First-principles data

According to TASK, cubic K₂OsZnC₆N₆ [#225] has an onset of the high-absorption region (α ≥ 10/μm) of 5.397 eV, a reflectivity R(λ = 589 nm) of 7.532 %, a n(589 nm) of 1.756, an optical extinction coefficient at a wavelength of 589 nm of 0.000, a n(193 nm) of 1.921 and an optical extinction coefficient at a wavelength of 193 nm of 1.192.
According to MACE-MPA-0 (machine-learned potential), orthorhombic YLaSi₂ [#26] has an E_form of -0.77 eV per atom.
At the DFT-HSE06 level, cubic ScAlF₆ [#225] shows an E_form of -3.98 eV per atom.
According to HSEsol+SOC, orthorhombic TaNb₂ [#63] has a density of states within about 0.2 eV of the Fermi energy of 1.156 states/eV per atom.
At the DFT-HSE06 level, tetragonal CdHfZn [#107] shows a ΘD (elastic) of 260.1 K.
According to DFT-HSE06, tetragonal PdCuAsO [#129] has a density of states within about 0.2 eV of the Fermi energy of 0.537 states/eV per atom.
At the DFT-PBEsol level, MgZrIrRh [F-43m] shows a density of states within about 0.2 eV of the Fermi energy of 0.247 states/eV per atom, a mean carrier speed at the Fermi energy of 4.244 10⁵ m/s, a G_VRH of 68.79 GPa, a Young's modulus (Voigt–Reuss–Hill average) of 183.0 GPa, a single-crystal elastic constant C11 of 239.6 GPa and a single-crystal elastic constant C12 of 149.3 GPa.
According to DFT-HSE06, trigonal AgPd [#156] has a calculated bandgap of 0.00 eV.
At the DFT-PBEsol level, orthorhombic ZrTiPbN₂ [#63] (constrained to the ZrTiPbO₂ lattice) (remark: without LO-TO splitting) shows a maximum zone-center phonon frequency (no LO-TO splitting) of 820 1/cm.
According to DFT-r2SCAN, monoclinic In₃GaP₃As [#6] (ε_biax = -2.25% in the (001) plane, all other strains zero) has a softest optical mode frequency at q = 0 (negative if unstable) of 54.03 1/cm.
At the DFT-r2SCAN level, cubic PtIn₄ [#221] (constrained to the CoIn₄ lattice) shows a density of states within about 0.2 eV of the Fermi energy of 0.423 states/eV per atom, a ħω_p (directional average) of 6.312 eV and a ρ × λ (directional average) of 12.14 10⁻¹⁶ Ω m².
At the DFT-HSE06 level, stannite-type CuMn₂InSe₄ (-1.5% (001) biaxial strain) (remark: without LO-TO splitting) shows a maximum zone-center phonon frequency (no LO-TO splitting) of 227 1/cm.
According to mTASK, half-Heusler HfRhSb has a calculated lowest direct bandgap of 2.220 eV.
According to r2SCAN+SOC, B2 LuZn has a density of states within about 0.2 eV of the Fermi energy of 0.655 states/eV per atom and a mean carrier speed at the Fermi energy of 5.073 10⁵ m/s.
At the DFT-PBEsol level, tetragonal In₂Ga₂AlAs₅ [#119] shows a volume of 24.8 A^3/atom.
According to PET-OMAD-S (machine-learned potential), monoclinic Ba₆SSe₃Te₂ [#12] has a volume of 36.9 A^3/atom.
At the DFT-r2SCAN level, tetragonal Cu₂CdPbTe₄ [#121] shows a volume of 31.1 A^3/atom.
According to DFT-HSE06, rhombohedral HgGa₄Bi₄Te [#160] (constrained to the HgGa₄Sb₄Te lattice) has a density of states within about 0.2 eV of the Fermi energy of 0.023 states/eV per atom.
At the DFT (LDA) level, monoclinic Ge₂Bi₂Te₃Se₃ [#8] shows an E_form of -0.20 eV per atom.
At the DFT-PBEsol level, tetragonal InGaSbAs [#129] shows a volume of 22.7 A^3/atom.
According to r2SCAN+rVV10, trigonal TeAsI [#156] has a directionally averaged hole effective mass (harmonic mean) of 0.505 m_0.
According to DFT (LDA), trigonal SrLa₂Se₃ [#164] has an E_form of -2.06 eV per atom.
According to vdW-DF3-opt2, CdI2-type SiS₂ [#164] (+1% strain along the [112̄0] axis, no transverse cell relaxation) has a strain energy Es of 1.094 meV atom⁻¹ and a uniaxial tensile stress (negative in compression) of 1.915 GPa.
According to DFT-PBEsol, hexagonal Ca₃SeC₃ [#187] has an E_form of -0.61 eV per atom.
At the r2SCANh level, monoclinic SnSH₂ [#8] shows a calculated bandgap of 2.63 eV.
According to DFT-HSE06, orthorhombic Sc₂Pt₄ZnCd [#65] has an E_form of -1.08 eV per atom.
According to rev-vdW-DF2, PdCl4 [I41md] has a density of states within about 0.2 eV of the Fermi energy of 0.983 states/eV per atom.
At the MS-B86bl level, tetragonal Sr₂CaCu [#99] (remark: doubtful) shows a density of states within about 0.2 eV of the Fermi energy of 0.988 states/eV per atom and a mean carrier speed at the Fermi energy of 3.150 10⁵ m/s.
According to DFT-PBEsol, tetragonal MoSi [#129] has a resistivity–mean free path product in the basal plane of 16.69 10⁻¹⁶ Ω m² and a ρλ product along [001] of 21.24 10⁻¹⁶ Ω m².
According to DD-r2SCANH, tetragonal ordered BeS₀.₅Se₀.₅ [#115] (at a pressure of 1.5 GPa) has a calculated bandgap of 3.91 eV.
According to DFT (LDA), Fe6Co4NiPd [C2/m] (remark: doubtful: it includes the strain energy of another functional's geometry) has an E_form of 0.11 eV per atom.
At the DFT (LDA) level, triclinic Ca₆Al₃GaAs₈ [#1] shows a volume of 23.0 A^3/atom.